First-principles data

TASK run on MgCdTe₂ (Pmc2₁), (110)-oriented surface, slab thickness = 15.8 Å finished: electron affinity = 2.78 eV
MS1 run on MgZn₃S₃Se (P3m1), (11-20)-oriented surface, slab thickness = 9.7 Å finished: electron affinity = 3.19 eV
SCAN+rVV10 run on Ga₂Al₃PAs₄ (R3m), (11-20)-oriented surface, slab thickness = 6.0 Å finished: electron affinity = 4.99 eV
HSE06 run on V4AlSe8 (F-43m), (001) surface, 10.1 Å film finished: electron affinity = 4.85 eV
PBEsol run on Ba₂InO₃Br (P4/nmm), (100)-oriented surface, slab thickness = 4.2 Å finished: electron affinity = 2.98 eV
LDA run on CoCl₃ (cobaltic chloride) (C2/m), two-dimensional crystal, N = 3 layers finished: electron affinity = 5.74 eV
HLE16 run on MgV4S8 (F-43m), (001) surface, 14.6 Å film finished: electron affinity = 7.40 eV
r2SCAN+SOC run on BaCaGe (Pnma), (100)-oriented surface, slab thickness = 17.0 Å finished: electron affinity = 3.65 eV
rSCAN run on Ga₂TeS (P6₃mc), two-dimensional crystal, N = 2 layers (remark: doubtful) finished: electron affinity = 3.79 eV
r2SCAN+D3(BJ) run on CuBiO₂ (C2/m), (010)-oriented surface, slab thickness = 9.0 Å finished: electron affinity = 3.18 eV
r2SCAN run on KNaLaNbO₅ (P4/nmm), (100)-oriented surface, slab thickness = 8.6 Å finished: electron affinity = 1.07 eV
HSE06 run on TiMn₂O₆ (P-31m), (10-10)-oriented surface, slab thickness = 8.3 Å (remark: not the ground state) finished: electron affinity = 5.30 eV